Simulation summary

According to ωB97X-D3(BJ), gaseous Mn(OH)(acac) (name: (acetylacetonato)(hydroxo)manganese) has a min. Mn-O distance (centre to ligand) of 1.855 angstrom, a longest Mn–O distance from the central atom to a ligand of 2.024 angstrom, a smallest angle between two Mn–O bonds at the same Mn atom of 90 ° and a maximum O-Mn-O angle of 139 °.